Calculated properties

Y2Fe3RuGe4 (C222) / r²SCAN / net magnetic moment μ: 0.57 μB/atom
Cr-Co-Rh-Pd compound CrCo₄Rh₂Pd (P4̄m2, #115) / PET-OMat-S (machine-learned potential) / formation energy per atom: 0.05 eV/atom
Ru-Ir-Co compound Ru₃Ir₂Co₇ (P3m1, #156) / BEEF-vdW (remark: doubtful: it includes the strain energy of another functional's geometry) / formation energy per atom: 0.10 eV/atom
SnHgSe2 (I-42d) / vdW-DF3-opt2 (remark: doubtful: the gap is so narrow that the bands may be inverted) / hole effective mass (harmonic mean over directions): 0.840 m_e
Sc-Fe-Ag compound Sc₅FeAg₄ (P4/mmm, #123) / PBEsol / electronic DOS in a window of about ±0.2 eV centered on the Fermi energy: 0.860 states/eV per atom / polycrystalline shear modulus in the Voigt-Reuss-Hill approximation: 35.16 GPa / aggregate Young's modulus Y (VRH): 94.21 GPa / second-order elastic constant C11: 143.1 GPa / second-order elastic constant C12: 64.42 GPa / second-order elastic constant C13: 85.78 GPa
magnesium zinc oxide MgZnO₂ (I4̄2d, #122), +1.5% biaxial strain in the (001) plane / PBEsol / electron band mass: 0.27 m_e
tantalum manganese aluminum boride TaMn₂AlB₄ (Pmmm, #47) / r²SCAN / compression modulus: 207 GPa
Mg2Y3Al (P-3m1) / r²SCAN / formation energy per atom: -0.26 eV/atom
TaNbI₆Br₂ (C2, #5) / r2SCAN+D3(BJ) / electron band mass: 1.54 m_e
C6H16ClN (P31c), at 1 GPa / rVV10 (remark: without LO-TO splitting) / highest-frequency Γ mode without LO–TO splitting: 3059 cm⁻¹
zinc nitride Zn₄N (Pm3̄m, #221) / PET-OMAD-S (machine-learned potential) / longitudinal wave speed cL in a polycrystal: 4.266 km s⁻¹ / transverse sound velocity vt of the polycrystalline aggregate: 1.607 km s⁻¹ / elastic Debye temperature θD: 226.9 K
tungsten molybdenum oxide W₃MoO₁₂ (I4mm, #107), at 6 GPa / HSE06 / volumetric strain: -3.632 %
LaMoN3 (P21/m), +1% biaxial strain in the (001) plane / GAM / strain energy: 1.612 meV/atom / mean in-plane stress (negative in compression): 1.756 GPa
Ca-Y-Li-Ga compound CaYLi₂Ga₂ (P3̄m1, #164) / r²SCAN / density: 3.476 g/cm^3 / average nearest-neighbour interatomic distance: 2.866 Å / length of lattice vector a: 4.662 Å / length of lattice vector c: 7.164 Å / average nearest-neighbor distance at the 3-coordinate Ga site: 2.694 Å
Zn-Y-Pd compound ZnY₂Pd₃ (P4/mmm, #123), +1% biaxial strain in the (001) plane / PBEsol / mean atomic volume: 18.6 A^3/atom
Al₄N₃P (Cm, #8), on the lattice of Ga4N3P / PBEsol / absorption edge at α = 10 μm⁻¹: 3.465 eV / spectral reflectance at 589 nm: 22.07 % / refractive index at 589 nm: 2.763 / extinction coefficient at 589 nm: 0.153 / refractive index at 193 nm: 2.517 / extinction coefficient at 193 nm: 1.967